formula	symmetry	system	functional	remark	result
Al4FeY2Ge2	I4/mmm	V_Y^×, 36-atom cell, from the pure elements	PET-OMat-S (machine-learned potential)	-	defect formation enthalpy ΔH_f 3.29 eV
GaCo3	-	(100) film, about 7 Å thick	DFT-HSE06	-	WF 4.23 eV
TiNaCs2Br6	Fm-3m	(110)-oriented surface, 11.5 Å film	DFT-PBEsol	-	density of states N(E) averaged over approximately E_F ± 0.2 eV 0.613 states/eV per atom; spin polarization near E_F 100 %; largest single-site spin moment (m_max) 1.062 Bohr magnetons
FeCd4OTe4	I-4	-	DFT-PBEsol	-	formation energy per atom -0.32 eV/atom
Ge4SSe3	P21	-	r2SCAN+rVV10	-	cell parameter a 7.495 Å; lattice constant b 4.528 Å; lattice constant c 11.49 Å
BaCaSn	Pnma	(001) surface, 9.6 Å film	DFT-HSE06	-	ionization energy 2.53 eV
thortveitite-type In2Si2O7	-	W_Si, 25% W	DFT-HSE06	-	calculated max. energy gap near E_F 3.280 eV; calculated E_LUMO − E_HOMO 0.847 eV; net spin magnetisation per cell 2 Bohr magnetons; largest single-site spin moment (m_max) 0.933 Bohr magnetons
Cd3HgSe3Te	P3m1	neutral Cd vacancy (site 2 of 3), 32-atom cell	SOGGA	-	calculated E_LUMO − E_HOMO 0.000 eV
ZnSiN2	R3m	Si_i^×, 28-atom cell	HSE06+D3(BJ)	-	calculated max. energy gap near E_F 2.284 eV; calculated E_LUMO − E_HOMO 2.284 eV
MnBa3N3	P6_3/m	Sr_Ba, 1 in 12	GAM	doubtful	net spin magnetisation per cell 3.832 Bohr magnetons
VIn7Se8	Pm	middle pair	PET-OMat-S+D3(BJ) (machine-learned potential)	doubtful: it relaxed to a cell whose proportions differ from the given one's by over 8%	E_int of the pair (< 0 for attraction) -0.299 eV
GaFe4Hf5	P4/mmm	-	DFT-r2SCAN	-	magnetic moment per atom 0.18 μ_B/atom
BiCd2AcO6	R3	-	DFT-HSE06	doubtful	calculated max. energy gap near E_F 2.186 eV
BaSrAg2P2	P-3m1	Ge substituting for P, 1 in 8	PBEsol+D3	doubtful: it includes the strain energy of another functional's geometry	ΔE_sub 1.18 eV
Sn2Pd4La	P4_2/mnm	-	DFT-PBEsol	-	density of states N(E) averaged over approximately E_F ± 0.4 eV 0.576 states/eV per atom
SnAg2BeSe4	I-4	(100)-oriented surface, 5.9 Å film	N12-SX	-	ionization energy 5.50 eV
Hg2Ge2P3As	C2	Si_P (site 2 of 2), 1 in 12	DFT (LDA)	-	calculated E_LUMO − E_HOMO 0.000 eV
Zr4C2SbS	P-6m2	(11-20)-oriented surface, 5.1 Å film	DFT-PBEsol	-	WF 3.69 eV
AlCuCa	Pnma	(100)-oriented surface, 7.0 Å film	r2SCAN+D3(BJ)-ATM	-	WF 3.75 eV
Sn2IrRhBa	I-4m2	(100)-oriented surface, 8.9 Å film	rMS-RPBEl	-	WF 3.62 eV
Ni4ScMg3	P4/mmm	-	MS-B86bl	doubtful: the average over energy may be far from the value at the Fermi level itself, and can even change the other way	density of states N(E) averaged over approximately E_F ± 0.4 eV 0.532 states/eV per atom
CeCsS2	R-3m	-	rMS-RPBEl	-	magnetic moment per atom 0.25 μ_B/atom
Zn2CaCs2Se2S2	C2/m	-	PBE0	-	K_0 26 GPa
Hf2IrSi2	C2/m	Al substituting for Si, 1 in 12	DFT-HSE06	-	ΔE_sub 0.60 eV